Computed values

With r²SCAN, we obtain for hexagonal AgGa$_3$ (P6$_3$/mmc) (remark: doubtful) a density of states within about 0.2 eV of the Fermi energy of 0.336 states/eV per atom.

With GGA-PBE, we obtain for Si4GeC3 (Cm) (+1.5% uniaxial strain along [010]) a longest Si bond length in the first coordination shell of 2.111 Å and a mean transverse strain ε$_{trans}$ of -0.385 %.

With GGA-PBEsol, we obtain for PrPt4In (F-43m) (+1% biaxial strain in the (001) plane) a crystallographic density D$_x$ of 15.72 g cm⁻³, an average nearest-neighbour interatomic distance of 2.814 Å, a minimum first-shell distance around Pr of 3.120 Å, a longest Pr bond length in the first coordination shell of 3.288 Å and a strain perpendicular to the (001) plane of -1.118 %.

With PBE+D3(BJ), we obtain for monoclinic InSb$_3$Se$_3$Te$_3$ (Cm) (on the lattice of BiSb3Se3Te3) an average nearest-neighbour interatomic distance of 2.875 Å and an average In-site bond length (6 nearest neighbors) of 2.938 Å.

With PET-MAD-S 1.6 (machine-learned potential), we obtain for tetragonal InAl$_7$N$_8$ (P4/mmm) (+3% biaxial strain in the (001) plane) a cell volume per atom of 9.3 Å³ per atom.

Calculations on rhombohedral Pt$_3$NiAl$_4$ (R3) (-0.5% biaxial strain in the (0001) plane) with GGA-PBEsol yield a density of states within about 0.2 eV of the Fermi energy of 0.187 states/eV per atom, a strain energy of 0.690 meV per atom and an average in-plane normal stress (+ tensile, − compressive) of -1.645 GPa.

Calculations on hexagonal InB$_2$Sb$_3$ (P$\bar{6}$m2) with optB86b-vdW (remark: doubtful: it includes the strain energy of another functional's geometry) yield a formation energy of 0.59 eV atom⁻¹.

Calculations on Sn₂TiGeS₄Se₄ (C2) with GGA-PBEsol yield a cell volume per atom of 26.9 Å³ per atom.

Calculations on trigonal In$_3$P$_2$As (P3m1) with GGA-PBEsol yield a crystallographic density D$_x$ of 5.067 g cm⁻³, an average nearest-neighbour interatomic distance of 2.559 Å, a cell length a of 4.204 Å, a cell length c of 10.30 Å and an average In-site bond length (4 nearest neighbors) of 2.575 Å.

Calculations on orthorhombic NbTi$_2$Si$_6$ (C222) with PET-OMAD-S (machine-learned potential) yield a cell volume per atom of 14.0 Å³ per atom.

Calculations on orthorhombic niobium(V) oxide (Cmmm) with SevenNet-0+D3(BJ) (machine-learned potential) yield a formation energy of -2.52 eV atom⁻¹. In experiments on Nb2O5 (phase not stated), the formation enthalpy is -455.2 kcal/mol (298 K, combustion calorimetry).

With r²SCAN, we obtain for Ti2Mo2CN (I-4m2) (at 6 GPa) a cell length a of 4.224 Å, a cell length c of 8.263 Å, a crystallographic density D$_x$ of 7.066 g cm⁻³, an average nearest-neighbour interatomic distance of 2.013 Å, a minimum first-shell distance around Ti of 2.037 Å and a longest Ti bond length in the first coordination shell of 2.112 Å.

Calculations on KNaH2O2 (Pm) with PBE+D3 yield a lowest ω$_{opt}$(Γ) (< 0 if imaginary) of -266.5 cm^-1.

Calculations on trigonal Ge$_2$BiGaS$_5$ (P3m1) (at 1.5 GPa) with HSE yield a calculated energy gap of 0.58 eV.

With GGA-PBE, we obtain for tetragonal Ba$_2$ZrTiO$_6$ (P4/mmm) (-1.2% uniaxial strain along [110]) (remark: doubtful) an electron effective mass of 0.71 m₀.

Calculations on rhombohedral PbCdSeTe (R3m) (+3% uniaxial strain along [11-20], other dimensions held) with LDA yield a strain energy of 6.608 meV per atom and a uniaxial stress (tension positive) of 2.520 GPa.

Calculations on orthorhombic NaNi$_3$F$_7$ (Imma) with PBE+U yield a maximum atom-resolved spin moment of 1.850 μ_B.

With PW91, we obtain for cubic Ge$_3$C$_5$ (P$\bar{4}$3m) an electron effective mass of 0.35 m₀.

Calculations on tetragonal NbZrAlN$_3$ (I4mm) with GGA-PBE yield a density of states within about 0.4 eV of the Fermi energy of 0.282 states/eV per atom.

With GGA-PBEsol, we obtain for trigonal WMoN$_2$ (P3m1) a density of states within about 0.2 eV of the Fermi energy of 0.337 states/eV per atom.

With PBE+D3(BJ), we obtain for Sb2Se2Te (R3m) (-1% biaxial strain in the (0001) plane) a strain perpendicular to the (0001) plane of 1.079 %.

With r2SCAN+rVV10, we obtain for tetragonal SnGeS$_2$ (P4mm) a directionally averaged hole effective mass (harmonic mean) of 0.309 m₀.

With GGA-PBEsol, we obtain for trigonal TaBGe$_2$ (P3m1) (remark: without LO-TO splitting) a top zone-centre optical mode of 554 cm^-1.

Calculations on monoclinic ZrSiC$_2$ (Cm) (-1% uniaxial strain along [001]) with GGA-PBE yield a longest Si bond length in the first coordination shell of 2.025 Å and a mean transverse strain ε$_{trans}$ of 0.182 %.